[r2SCAN+rVV10] octafluorocyclobutane adsorbed on bare Cu(100), coverage 0.99 × 10¹⁴ cm⁻², molecular state: shortest nonbonded distance from adsorbate F to surface Cu = 2.99 Å